{"formula": "the gas-phase dissociative ionization e⁻ + RhCl2(OH) → RhCl2⁺ + OH + 2 e⁻", "xc": "r2SCAN-D4//ωB97X-D3(BJ)", "remark": "not checked against measurements; a ground state's spin is unsure", "thermodynamic threshold energy at 0 K [eV]": 12.11}